| Formula | Symmetry | Case | Functional | net Bader charge on Si in the ground state [e] |
|---|---|---|---|---|
| monoclinic HfO2 | P21/c | Si on Hf's site next to interstitial Li, charge +1, atom: Si with 5 O at 1.67 to 1.84 Å and 1 Li at 2.43 Å, part of the defect | r2SCAN | 3.15 |